Q: What does RPBE//r2SCAN+rVV10 give for the etch step (*N)Si(OH)3 + H2O(g) + H2O(g) → *NH + H2O(g) + Si(OH)4(g) (H2O breaking the last Si-N back bond, with a second H2O as the proton's relay; once the site has reacted with 2 H2O) on amorphous Si3N4 substrate covered with NH2 at 4.3 per nm² and NH at 4.3 per nm² (Si site with initial Si-O bond lengths of 1.63, 1.64 and 1.64 Å and Si-N of 1.71 Å, cleavage of the 1.71 Å bond, 1.16 nm² surface cell) (remark: not checked against measurements; one patch of a glass that a learned potential made; one site of one small amorphous model; the surface is metastable, as it has a lower form)?
A: The energy of co-adsorption of both molecules prior to reaction (exothermic negative) is -0.21 eV.

Task: estimate the HSE06-D3(BJ)//r2SCAN+rVV10 result for the etch step (*Ge)2(*GeH)GeF + HF(g) + NH3(g) → (*Ge)2GeF2 + *GeH2 + NH3(g) (HF breaking the Ge-Ge dimer bond, with NH3 as the proton's relay) on Ge(100)-(2×1):H with one H per dimer atom (1.28 nm² surface cell) (remark: not checked against measurements).
Answer: energy of co-adsorption of both molecules prior to reaction (exothermic negative) -1.13 eV

Q: What does RPBE//r2SCAN+rVV10 give for the etch step (*O)SiF3 + HF(g) + HF(g) → *OH + HF(g) + SiF4(g) (HF breaking the last Si-O back bond, with a second HF as the proton's relay; once the site has reacted with 2 HF) on α-cristobalite SiO2(101) with 4.9 single silanols per nm² (1.63 nm² cell) (remark: not checked against measurements)?
A: The E_ads of both molecules together before reaction (negative if bound) is -0.69 eV, the ΔEr from isolated reactants to desorbed products is -0.47 eV, the minimum ΔE_rxn over the sites sampled (separated reactants → separated products) is -0.52 eV, the reaction energy from the separated reactants to the adsorbed products, before desorption is -0.56 eV and the E_des,total (both gaseous products) is 0.09 eV.

Q: What does rev-vdW-DF2//r2SCAN+rVV10 give for the etch step (*Ge)2(*GeH)Si(OH) + HF(g) + H2O(g) → (*Ge)(*GeH)SiF(OH) + *GeH + H2O(g) (HF breaking the Si-Ge back bond, with H2O as the proton's relay) on dimer-reconstructed (100) face of Si0.5Ge0.5 with OH bound to each dimer's silicon atom and H to its germanium partner, alternating sides along the row (site: Si, initial bonds: O 1.66 Å, Ge 2.39 Å, Ge 2.39 Å, Ge 2.46 Å, bond broken: 2.39 Å, cell area: 1.22 nm²) (remark: not checked against measurements; one random arrangement of the alloy)?
A: The energy of co-adsorption of both molecules prior to reaction (exothermic negative) is -1.21 eV, the relative energy of the separated products (separated reactants = 0) is -0.56 eV, the net energy change from separated reactants to separated products at the best site located is -0.76 eV and the reaction energy from separated reactants to adsorbed products is -1.11 eV.

Q: What does r2SCAN+rVV10 give for the etch step (*NH)(*O)SiF2 + HF(g) + H2O(g) → (*NH)SiF3 + *OH + H2O(g) (HF breaking the Si-O back bond, with H2O as the proton's relay; once the site has reacted with 1 HF) on amorphous Si2N2O with 1.7 NH2, 3.4 OH and 3.4 NH per nm² (at the Si that starts bonded to F at 1.58, F at 1.60, O at 1.62 and N at 1.68 Å, whose 1.62 Å bond breaks, 1.18 nm² cell) (remark: not checked against measurements; one patch of a glass that a learned potential made; one site of one small amorphous model; the surface is metastable, as it has a lower form)?
A: The energy of co-adsorption of both molecules prior to reaction (exothermic negative) is -1.71 eV and the net energy change from separated reactants to separated products at the best site located is -0.74 eV.

Task: estimate the r2SCAN+rVV10 result for the etch step *Al + *NH + HF(g) + NH3(g) → *Al-F + *NH-H + NH3(g) (HF splitting its H-F bond over Al and NH, with NH3 as the proton's relay) on AlN(10-10) facet whose top Al atoms each carry one NH2 and whose top N atoms each carry one H (0.93 nm² surface cell) (remark: not checked against measurements).
Answer: energy of co-adsorption of both molecules prior to reaction (exothermic negative) -1.23 eV

Q: What does HSE06-D3(BJ)//r2SCAN+rVV10 with a ωB97M-V cluster correction give for the etch step (*Si)GeCl3 + HF(g) + H2O(g) → *SiH + GeCl3F(g) + H2O(g) (HF breaking the last Ge-Si back bond, with H2O as the proton's relay) on Si(111) with a monolayer of H (one on each outermost Si atom) (1.15 nm² surface cell) (remark: not checked against measurements)?
A: The energy of co-adsorption of both molecules prior to reaction (exothermic negative) is -0.74 eV, the relative energy of the separated products (separated reactants = 0) is 0.41 eV, the reaction energy from separated reactants to adsorbed products is -0.14 eV and the E(both gaseous products desorbed) − E(both adsorbed) is 0.55 eV.

Task: estimate the RPBE//r2SCAN+rVV10 result for the etch step (*Si)3CH + HF(g) + H2O(g) → (*Si)3CF + H2(g) + H2O(g) (HF replacing H, with H2O as the proton's relay) on 4H-SiC(000-1) with a single hydrogen atom chemisorbed on each first-layer C atom (0.98 nm² surface cell) (remark: not checked against measurements; on the hexagonally stacked one of this polytype's two terraces).
Answer: energy of co-adsorption of both molecules prior to reaction (exothermic negative) -0.26 eV and relative energy of the separated products (separated reactants = 0) 1.44 eV

Task: estimate the ωB97M-V//r2SCAN+rVV10 result for the etch step *Hf + *OH + HF(g) + HF(g) → *Hf-F + HF(g) + H2O(g) (HF turning OH into H2O, with a second HF as the proton's relay) on amorphous HfO2 with 6.7 OH per nm² (1.19 nm² cell) (remark: not checked against measurements; one patch of a glass that a learned potential made).
Answer: E_ads of both molecules together before reaction (negative if bound) -1.32 eV, ΔEr from isolated reactants to desorbed products 0.63 eV, minimum ΔE_rxn over the sites sampled (separated reactants → separated products) -0.73 eV and reaction energy from the separated reactants to the adsorbed products, before desorption -1.33 eV

Q: What does RPBE//r2SCAN+rVV10 give for the etch step *Ga + *AsH + HF(g) + HF(g) → *Ga-F + *AsH-H + HF(g) (HF splitting its H-F bond over Ga and AsH, with a second HF as the proton's relay) on GaAs(100)-(2×2), ending in As dimers with one H each (1.28 nm² cell) (remark: not checked against measurements)?
A: The E_ads of both molecules together before reaction (negative if bound) is -0.32 eV, the ΔEr from isolated reactants to desorbed products is -0.09 eV, the reaction energy from the separated reactants to the adsorbed products, before desorption is -0.25 eV and the desorption energy of the volatile product is 0.16 eV.